formula	case	functional	remark	iodine Bader net charge at a total defect charge of -1 [e]
alpha-germanium(II) selenide	I-on-Se substitution	r²SCAN+rVV10	this charge state isn't settled	-0.40